First-principles data

r²SCAN on r²SCAN+rVV10 geometries gives a surface Co atom (bonded to 7 Si, and to Cl of the adsorbate; 0.5 Å below the adsorbate-free surface's top heavy atom; one of 2 alike) beside reacted SOCl2 (split into OS (on Co and Si) and 2 × Cl (on Co and Si)) on pristine CoSi₂(111) terminated by a complete Si–Co–Si triple layer (coverage 0.91 per nm²) (remark: other products may be lower) a Bader effective charge of cobalt in the ground state of -0.82 e, an atoms-in-molecules (AIM) charge on Co with the core vacancy present and its charge counted of -0.56 e and a difference between the highest and lowest initial-state Co 2p3/2 shifts of like atoms of 0.06 eV.

r²SCAN on r²SCAN+rVV10 geometries predicts that a surface Co atom (bonded to 9 Co, and to 2 F of the adsorbate; 0.2 Å above the adsorbate-free surface's top heavy atom; one of 2 alike) beside the adsorbed product of the step MoF6 → MoF5* + F* on bare Co(0001) (coverage 1.19 per nm²) (remark: the product may have lower forms) has a Bader effective charge of cobalt in the ground state of 0.35 e, an atoms-in-molecules (AIM) charge on Co with the core vacancy present and its charge counted of 0.19 e, a ground-state spin moment localized on Co of 2.02 μ_B and a Co local spin moment in the core-ionized state of 0.64 μ_B.